Simulation summary

1. free-standing HfO2 slab (parent phase: polar orthorhombic Pca21, orientation: (111), cation layers: 5), polar axis along c, each face with 1 × (2 N substituted for 3 O) per 45 Å² surface cell: r2SCAN+rVV10 (remark: not checked against measurements) mean bond length of N bound to 4 cations (at the polarization's positive face) 2.10 Å, mean Bader charge of N bound to 4 cations (at the polarization's positive face) -1.69 e, mean bond length of O bound to 2 cations (at the polarization's positive face) 2.00 Å, mean Bader charge of O bound to 2 cations (at the polarization's positive face) -1.25 e, mean bond length of O bound to 3 cations (at the polarization's positive face) 2.15 Å, mean Bader charge of O bound to 3 cations (at the polarization's positive face) -1.34 e
2. free-standing (112) slab of tetragonal (P42/nmc) Hf0.5Zr0.5O2 with 8 cation layers, indexed on a 3.6 × 3.6 × 5.2 Å cell, Hf and Zr in alternate planes, with 1 × (3 O replaced by 2 N) on each face per 37 Å² cell: r2SCAN+rVV10 (remark: not checked against measurements; it may have no barrier to the lower form; only metastable) mean bond length of N bound to 4 cations (inside the film) 2.13 Å, mean Bader charge of N bound to 4 cations (inside the film) -1.63 e
3. slab model of the orthorhombic Pbcn ZrO2 (111) surface (free-standing, 5 cation layers), orientation given for a 5.0 × 5.6 × 5.2 Å bulk cell, each surface with 2 NH in place of 2 O per 48 Å²: r2SCAN+rVV10 (remark: not checked against measurements; the Pbcn crystal isn't quite a minimum; it may have no barrier to the lower form; only metastable) mean bond length of N bound to 4 cations (at the surface) 2.14 Å, mean Bader charge of N bound to 4 cations (at the surface) -1.70 e, mean bond length of NH2 bound to 1 cation (at the surface) 2.05 Å, mean Bader charge of NH2 bound to 1 cation (at the surface) -0.58 e, mean bond length of O bound to 2 cations (at the surface) 2.02 Å, mean Bader charge of O bound to 2 cations (at the surface) -1.30 e
4. substrate-free film of 10 cation layers cut parallel to (0001) from a wurtzite-type AlN crystal (P63mc), adsorbate-free: r2SCAN+rVV10 (remark: not checked against measurements) mean bond length of N bound to 4 cations (at the polarization's positive face) 1.90 Å, mean Bader charge of N bound to 4 cations (at the polarization's positive face) -2.55 e
5. free-standing (0001) film of 10 cation layers cut from layered hexagonal (P63/mmc) GaN, orientation given in the axes of a 3.3 × 3.3 × 4.7 Å cell, both faces clean: r2SCAN+rVV10 (remark: not checked against measurements) mean bond length of N bound to 4 cations (at the surface) 2.01 Å, mean Bader charge of N bound to 4 cations (at the surface) -1.61 e